Calculated properties

With TASK, we obtain for the Ca-Mg-Co-Ga compound CaMgCoGa$_2$ (P4/mmm) a calculated band gap of 0.00 eV.
With HSE06, we obtain for the Au-Ag-Sn compound Au$_4$Ag$_2$Sn$_3$ (C2/m) a calculated band gap of 0.00 eV.
Calculations on the Fe-Pt-Ni compound Fe$_5$Pt$_4$Ni (Pmmm) with EAM (force field) yield a frequency of the lowest Γ-point optical mode (negative values denote imaginary frequencies) of 27.84 1/cm.
Calculations on the tin germanide Sn$_3$Ge$_2$ (Cm) (+3.6% shear, axes [100] and [010]) with GFN1-xTB (tight binding) yield a total energy per atom referenced to zero strain of -1.321 meV/atom and a τ of -0.606 GPa.
Calculations on the V-W-Sn compound VW$_5$Sn$_2$ (P$\bar{4}$m2) with revTPSS yield an electronic density of states near the Fermi level (within about 0.2 eV) of 0.551 states/eV per atom.
Calculations on the Gd-Sn compound GdSn$_3$ (P4/mmm) (-1.5% [110] uniaxial strain) with PBEsol yield an electronic density of states near the Fermi level (within about 0.4 eV) of 0.855 states/eV per atom, a maximum site-projected spin moment of 6.949 Bohr magnetons, a total energy per atom referenced to zero strain of 1.132 meV/atom and a σ$_{uniaxial}$ (tensile > 0) of -1.041 GPa.
With PBEsol, we obtain for the W-Pd compound WPd$_7$ (I4/mmm) an electronic density of states near the Fermi level (within about 0.2 eV) of 0.734 states/eV per atom.
With HLE17, we obtain for C$_4$Cl$_4$S$_3$ (P$\bar{1}$) (remark: doubtful) an electron effective mass m* of 3.84 mₑ.
With r2SCAN, we obtain for Hf3B2N (P-3m1) a V/N of 13.1 Å³ per atom.
Calculations on the lead iron tantalum oxide Pb$_2$FeTaO$_6$ (Pmm2) (uniaxially strained by +2% along [001], zero transverse strain) with HSE06 (remark: not the ground state) yield a magnetic moment of 0.50 Bohr magnetons per atom.
With PBEsol, we obtain for the hafnium zirconium molybdenum silicide HfZr$_3$Mo$_2$Si$_4$ (Cm) an E$_f$ of -0.86 eV/atom.
With PBEsol, we obtain for the sodium lithium molybdenum fluoride NaLi$_2$MoF$_6$ (R$\bar{3}$) (remark: doubtful: two programs disagree under PBEsol) a maximum site-projected spin moment of 2.535 Bohr magnetons.